otherwise H-terminated Si(001)-(2×1), reaction PH2* + H* → PH* + H2(g) (elimination from an adsorbed fragment; the group's H leaves with the other site's H) at the two atoms of one dimer (Ge-PH2 and Ge-H), 2.36 nm² surface cell by RPBE//r²SCAN+rVV10 (remark: not checked against measurements; a spin crossing wasn't calculated; the path's product lies well above the lowest) => reverse barrier from the adsorbed products 0.05 eV